## bare W(110), reaction RuCpEt(CO)2 → Ru(C5H5)Et(CO)* + CO* (RuCpEt(CO)2 = dicarbonyl(cyclopentadienyl)(ethyl)ruthenium), 1.13 nm² cell
r2SCAN+rVV10 results
remark: this method missed its lab check on barriers; a higher saddle may lie on the way; an unconfirmed saddle
activation barrier (from the adsorbed state): 0.25 eV
transition-state energy (relative to the separated reactants): -4.26 eV

## anatase-TiO2 (101) surface without adsorbates, reaction MoO2Cl* → MoO2* + Cl* (further dissociation; following MoO2Cl2 → MoO2Cl* + Cl*; the grafted Mo is bonded to two O of the surface), periodic surface cell, 1.16 nm²
r2SCAN+rVV10 results
remark: not checked against measurements
activation barrier: 0.93 eV
reverse barrier: 0.93 eV

## amorphous SiO2 with 4.1 OH per nm², carrying the product of O-H* + RuCp2 → O-Ru(C5H5)* + CpH, reaction Ru(C5H5)* + H2 → RuH* + CpH, simulation cell cross-section 1.45 nm²
HSE06-D3(BJ)//r2SCAN+rVV10 results
remark: not checked against measurements; a lower path may exist; a structure isn't fully relaxed; one patch of a glass that a learned potential made; the precursor's own reaction is doubtful; the slab has a lower form
activation barrier (from the adsorbed state): 1.42 eV
transition-state energy (relative to the separated reactants): 1.04 eV

## bare InP film surface, (110) orientation, reaction Hf(NMe2)4 → Hf(NMe2)3* + NMe2* (dissociative adsorption), periodic surface cell, 1.47 nm²
r2SCAN+rVV10 results
remark: this method missed its lab check on barriers; a lower path may exist; the saddle may be that of another motion
activation barrier (from the adsorbed state): 1.05 eV
transition-state energy (relative to the separated reactants): -1.07 eV
reverse barrier: 0.03 eV
overall barrier (largest rise from any state to a later one): 1.05 eV

## H-terminated Si(110) (one H per top-layer Si atom), reaction Si-H* + MoO2Cl2 → Si-MoO2Cl* + HCl, simulation cell cross-section 1.25 nm²
optB88-vdW//r2SCAN+rVV10 results
remark: r2SCAN+rVV10 missed its lab check on barriers; a higher saddle may lie on the way; a spin crossing wasn't calculated; from a constrained structure, not a true saddle
activation barrier (from the adsorbed state): 0.99 eV
transition-state energy (relative to the separated reactants): 0.54 eV

## OH-terminated amorphous Ta2O5 (4.7 OH nm⁻²), reaction O-H* + MoF6 → O-MoF5* + HF, simulation cell cross-section 1.27 nm²
HSE06-D3(BJ)//r2SCAN+rVV10 results
remark: r2SCAN+rVV10 missed its lab check on barriers; a lower path may exist; a proton moves first, over the path's highest saddle; includes a surface proton's move; one patch of a glass that a learned potential made; other bonds change too; the slab has a lower form
activation barrier (from the adsorbed state): 0.05 eV

## hydroxylated monoclinic HfO2(-111) with 2.3 terminal and 2.3 bridging OH/nm², reaction O-Hf(C5H5)(NMe2)2* + O3 → O-Hf(C5H5)(NMe2)(NMeCH2-OOOH)* (oxidant's insertion; following O-H* + HfCp(NMe2)3 → O-Hf(C5H5)(NMe2)2* + HNMe2; the grafted Hf is bonded to two O of the surface), periodic surface cell, 1.31 nm²
rev-vdW-DF2//r2SCAN+rVV10 results
remark: not checked against measurements; a barrierless path may exist; a higher saddle may lie on the way; an electron probably moves on adsorption; its electronic state is in doubt; one determinant describes ozone poorly; the surface has already gained unpaired spins
activation barrier (from the adsorbed state): 1.00 eV

## bare Si0.5Ge0.5(100), with buckled dimers (p(2×2)), etch step (*Ge)2(*SiBr)GeBr → (*Ge)2GeBr2 + *Si (Br moving from its neighbour; once the site has reacted with 1 Br2), 1.22 nm^2 surface supercell
rev-vdW-DF2//r2SCAN+rVV10 results
remark: r2SCAN+rVV10 missed its lab check on barriers; a higher saddle may lie on the way; one random arrangement of the alloy; other bonds change too; the saddle covers only a later part of the step
activation barrier: 0.41 eV

## non-crystalline InGaZnO4 with an adsorbate-free surface, reaction H2 → H* + H* (dissociative adsorption), slab area 1.16 nm² per cell
RPBE//r2SCAN+rVV10 results
remark: r2SCAN+rVV10 missed its lab check on barriers; one patch of a glass that a learned potential made
activation barrier (from the adsorbed state): 0.23 eV
transition-state energy (relative to the separated reactants): 0.24 eV

## amorphous Si3N4 with 4.3 NH2 and 4.3 NH per nm², reaction [C5H7O2]* + Hf(OiPr)4 → OiPr* + [C5H7O2]Hf(OiPr)3 (Hf(OiPr)4 = tetraisopropoxohafnium) at a full inhibitor layer of acetylacetone (enol) (bound by Hacac + NH2* → C5H7O2* + NH3; 3.4 per nm²), 1.16 nm² cell
ωB97M-V//r2SCAN+rVV10 results
remark: not checked against measurements; crowded by its periodic images; from a constrained structure, not a true saddle; its edge-sharing tetrahedra may be unusually reactive; one patch of a glass that a learned potential made; the slab has a lower form
activation barrier (from the adsorbed state): 5.43 eV

## 6-coordinate surface site on α-AlF3(01-12), ligand transfer F* + CCl4 → Cl* + CFCl3, which hands Cl to a top Al atom (originally bonded to 6 F), 1.92 nm^2 surface supercell
rev-vdW-DF2//r2SCAN+rVV10 results
remark: r2SCAN+rVV10 missed its lab check on barriers; a higher saddle may lie on the way; the barrier may be largely the molecule's release from another site; the saddle may be that of another motion
activation barrier (from the adsorbed state): 0.74 eV
transition-state energy (relative to the separated reactants): 0.23 eV
reverse barrier (from an intermediate): 0.74 eV
overall barrier (largest rise from any state to a later one, desorption included): 0.74 eV

## OH-terminated a-WO3 (4.1 OH/nm²) as a model for tungsten native oxide, reaction MoO2Cl2 → MoO2Cl* + Cl*, simulation cell cross-section 1.46 nm²
HSE06-D3(BJ)//r2SCAN+rVV10 results
remark: r2SCAN+rVV10 missed its lab check on barriers; one patch of a glass that a learned potential made; the saddle may be that of another motion
activation barrier (from the adsorbed state): 0.45 eV
transition-state energy (relative to the separated reactants): -0.42 eV

## glassy Al2O3, reaction Al-O + H2S → Al-SH + H-O of one molecule with one Al-O bond, single typical site: bond length 1.82 Å, Al under attack with 5 O neighbors, departing O with 3 Al neighbors and angles to the bond of 118° and 132°
rev-vdW-DF2 on r2SCAN+rVV10 geometries results
remark: barely checked against measurements; a learned potential made the glass; other bonds change too; probably about 0.2 eV too low, to judge by coupled cluster on molecules; the search is unsure in glasses with a metal; the attacked bond doesn't fully break
activation barrier (from the molecule's lowest state beside the bond): 0.19 eV

## hydrogenated amorphous silicon carbide (SiC:H) with 42% H (modelled as Si40C44H60), reaction Si-CH3 + HF → Si-F + CH4 of one molecule with one Si-CH3 bond, at the bond with the lowest transition state found
rev-vdW-DF2 on r2SCAN+rVV10 geometries results
remark: barely checked against measurements; the glass is a bond-switching model; probably about 0.2 eV too low, to judge by coupled cluster on molecules
activation barrier (from the molecule's lowest state beside the bond): 1.50 eV

## H-terminated 4H-SiC(000-1) with bilayer steps, reaction SiCl2(g) + H* → SiHCl2* (insertion in a surface bond) at a surface Si atom at a step's edge, periodic surface cell, 2.62 nm²
ωB97M-V//r2SCAN+rVV10 results
remark: not checked against measurements
activation barrier (from the adsorbed state): 1.07 eV
transition-state energy (relative to the separated reactants): 0.42 eV
reverse barrier: 1.92 eV

## otherwise clean GaAs(110), reaction PH3(g) + CH3* → PH2* + CH4(g) (exchange with a surface group; the molecule's H atom bonds to the surface group's C atom, and the rest of the molecule stays on the surface) at a surface Ga atom, a neighbouring As bears H, 1.35 nm² cell
ωB97M-V//r2SCAN+rVV10 results
remark: not checked against measurements
activation barrier (from the adsorbed state): 1.43 eV
transition-state energy (relative to the separated reactants): 0.56 eV
reverse barrier (from the adsorbed products): 1.49 eV